gallium monophosphide (F4̄3m), Ga PKA, PKA bonded to 4 P, 144-atom supercell, T = 0 K, recoil about 3° off [1̄1̄1̄] and 68° from the direction to a bonded neighbor, impact parameter 2.1 Å with the P atom 4.0 Å ahead, single trajectory at a PKA energy of 9.95 eV by r2SCAN molecular dynamics -> PKA kinetic energy at t = 5.15 fs 9.66 eV, PKA kinetic energy at t = 9.52 fs 9.16 eV, PKA kinetic energy at t = 11.76 fs 8.89 eV, PKA kinetic energy at t = 18.68 fs 8.04 eV, PKA kinetic energy at t = 25.96 fs 7.15 eV, PKA kinetic energy at t = 39.29 fs 5.37 eV
disilicon dinitride oxide, N PKA, Si2N2O-type structure (a > b > c), 3 Si neighbours, 200 atoms, 0 K, knock-on launched ≈3° from [001], 63° off the nearest bonded-neighbour direction, 0.2 Å impact parameter with the N atom 4.8 Å ahead, single 61.6 eV recoil by r2SCAN molecular dynamics -> PKA kinetic energy at t = 293.65 fs 0.39 eV, PKA kinetic energy at t = 437.34 fs 0.03 eV
indium gallium zinc oxide, O PKA, layered, Ga/Zn-ordered structure, axes b < a < c, bonded to 2 Ga and 2 Zn, 182-atom cell at 0 K, kicked about 3° off [010], 33° from pointing at a bonded neighbour, on a line that passes 0.2 Å from the O atom 3.3 Å ahead, one trajectory after a recoil of 17.2 eV by r2SCAN molecular dynamics (remark: may be off, as a trajectory didn't conserve energy well) -> PKA kinetic energy at t = 28.59 fs 2.20 eV, PKA kinetic energy at t = 41.48 fs 0.12 eV, PKA kinetic energy at t = 63.89 fs 0.15 eV, PKA kinetic energy at t = 93.38 fs 0.56 eV, PKA kinetic energy at t = 138.98 fs 0.21 eV, PKA kinetic energy at t = 209.51 fs 0.09 eV
boron nitride, N PKA, hexagonal BN structure, atom with 3 B neighbours, 192 atoms at 0 K, lattice from r2SCAN+rVV10, recoil direction [1 -0.27 -0.73 -0.74] (64° from a bond), passing 0.7 Å from the B atom 4.0 Å along the path, one run with a 29.7 eV recoil by r2SCAN molecular dynamics -> PKA kinetic energy at t = 2.78 fs 26.71 eV, PKA kinetic energy at t = 3.91 fs 24.88 eV, PKA kinetic energy at t = 5.08 fs 23.00 eV, PKA kinetic energy at t = 8.18 fs 17.90 eV, PKA kinetic energy at t = 11.67 fs 14.01 eV, PKA kinetic energy at t = 17.34 fs 8.86 eV